Simulation summary

compound; symmetry; system; theory; V/N [Å3/atom]
Ge2Si3; Imm2; +1% uniaxial strain along [001]; PET-OMat-S (machine-learned potential); 21.7